DFT results

Task: estimate the MS-PBEl result for ordered Cs$_{0.5}$Rb$_{0.5}$LiCdTe$_{2}$ (C222).
Answer: formation energy referenced to the I-4m2 phases of CsLiCdTe$_{2}$ and RbLiCdTe$_{2}$ 1.562 meV atom⁻¹